osbornite (titanium(III) nitride), (100) face
functional: r²SCAN
remark: on (100), N next to Ti, H to N
EFS(NH3 dissociation, adjacent fragments, r²SCAN): 0.21 eV

(100)-oriented NaSc3Te4 surface [I4/mmm]
functional: r²SCAN
remark: on (100), next to Na and Sc
EFS(NH3 dissociation, adjacent fragments, r²SCAN): -0.19 eV

(010)-oriented Ba2AlGe2 surface [Ibam]
functional: r²SCAN
remark: on (010), N next to Ba, H to Ge
EFS(NH3 dissociation, adjacent fragments, r²SCAN): -0.56 eV

(201)-oriented LiSr2Ge2 surface [P4/mbm]
functional: r²SCAN
remark: on (201), N next to Li and Sr, H to Ge
EFS(NH3 dissociation, adjacent fragments, r²SCAN): -1.36 eV

(111)-oriented scandium digermanide surface [Cmcm]
functional: r²SCAN
remark: on (111), N next to Ge and Sc, H to Ge
EFS(NH3 dissociation, adjacent fragments, r²SCAN): -0.40 eV

(010)-oriented Y3Sb2Se surface [Immm]
functional: r²SCAN
remark: on (010), next to Y
EFS(NH3 dissociation, adjacent fragments, r²SCAN): 0.23 eV

(111)-oriented ZrZn2In surface [P4/mmm]
functional: r²SCAN
remark: on (111), next to Zn and Zr
EFS(NH3 dissociation, adjacent fragments, r²SCAN): -1.22 eV

(100)-oriented inverse perovskite Nd3InN surface
functional: r²SCAN
remark: on the Nd2N side of (100), N next to Nd, H to N
EFS(NH3 dissociation, adjacent fragments, r²SCAN): -1.10 eV

(01-18)-oriented Zr3NbC2N2 surface [R-3m]
functional: r²SCAN
remark: on (01−18), N next to Zr, H to N
EFS(NH3 dissociation, adjacent fragments, r²SCAN): -0.31 eV

(121)-oriented Li4Tb3Sn4 surface [Immm]
functional: r²SCAN
remark: on (121), N next to Li and Tb, H to Sn and Tb
EFS(NH3 dissociation, adjacent fragments, r²SCAN): -1.32 eV

TaNbC2 [R-3m], (10-14) surface
functional: r²SCAN
remark: on (10−14), N next to Ta, H to C
EFS(NH3 dissociation, adjacent fragments, r²SCAN): 0.00 eV

(10-10)-oriented Sc3Bi2Se surface [P63/mmc]
functional: r²SCAN
remark: on (10−10), next to Sc
EFS(NH3 dissociation, adjacent fragments, r²SCAN): -3.02 eV